Ru-Ga compound Ru3Ga (P6_3/mmc), (0001) surface, d_slab = 4.3 Å; DFT-PBEsol; vacuum work function: 4.90 eV
tungsten molybdenum silicide (W2MoSi6) (C222), (001) surface, d_slab = 6.6 Å; DFT-PBEsol; vacuum work function: 4.35 eV
D0a TaNi3, (100) surface, d_slab = 10.6 Å; DFT-PBEsol; vacuum work function: 5.05 eV
CoNiCu, (100) film, about 12 Å thick ({0001} on the underlying hexagonal axes), with Rh for the outermost Co; DFT-r2SCAN; vacuum work function: 5.37 eV